Q: What does DFT-r2SCAN give for CaMgNi4 (F-43m, no. 216)?
A: The average volume per atom is 14.0 Å³ per atom.